DFT results

O vacancy in the vicinity of the a-HfO2/a-La2O3 interface, site in the amorphous La2O3 film, 1.5 Å off interface 2, bonds to 1 hafnium and 2 lanthanum; HSE06 (remark: one site in one model; the glass itself may hold the carrier; this method missed its lab check); transition level above valence band of amorphous La2O3 (+1/0): 3.99 eV; transition level below conduction band of amorphous La2O3 (+1/0): 0.73 eV; transition level above valence band of amorphous HfO2 (+1/0): 4.72 eV; transition level below conduction band of amorphous HfO2 (+1/0): 0.83 eV
O vacancy with 2 added H atoms near the amorphous La2O3/amorphous SiO2 interface, 0.5 Å into the a-La2O3 from interface 1; HISS (remark: one site in one model; a metastable level in HSE06; the passivant doesn't stay bonded at the defect; includes a wider rearrangement of the stack; an unsure charge correction; the same calculation in HSE06 missed its lab check); transition level above valence band of amorphous La2O3 (+4/+3): 4.07 eV; transition level above valence band of amorphous La2O3 (+3/+2): 1.76 eV